Compound & System & Theory & Result \\
\hline
wurtzite GaN with 16.7% Mg and 16.7% Hf on the cation sublattice & (0001) film, equibiaxial strain +2%, one SQS realization, cell contents Ga$_{32}$Mg$_{8}$Hf$_{8}$N$_{48}$ & r²SCAN+rVV10 & mean net Bader charge of Ga 1.64 e; mean net Bader charge of Mg 1.70 e; mean net Bader charge of Hf 2.34 e; mean net Bader charge of N -1.77 e \\
lanthanum-doped Ga$_{0.75}$Sc$_{0.25}$N, hexagonal BN-like polymorph with planarity enforced, 2.08% cation-site doping & no applied stress, one SQS realization with cell contents Ga$_{35}$Sc$_{12}$LaN$_{48}$ & r²SCAN+rVV10 & mean net Bader charge of Ga 1.67 e; mean net Bader charge of Sc 1.90 e; mean net Bader charge of La 1.79 e; mean net Bader charge of N -1.73 e \\